At the r2SCAN meta-GGA level, Ni2PdCu6 in P-6m2 shows a CIE 1976 lightness of 84, a redness (a*) of 1, a color parameter b* of 6 and a C* of 6.